| Crystal | Theory | Remark | Length of the breaking Hf-H bond in the transition state [Å] | net charge on the adsorbate at the saddle point (Bader partitioning) [e] | Zero-point vibrational energy correction to the forward reaction barrier [eV] |
|---|---|---|---|---|---|
| reaction HfH(cyclo[CCHCHCHCH])Cp(NH)Cl* → Hf(cyclo[CCHCHCHCH])Cp(NH)Cl* + H* on Hf/N-terminated HfN(100) | rev-vdW-DF2 | the saddle has no imaginary mode on a rigid slab | 3.66 | -1.98 | -0.05 |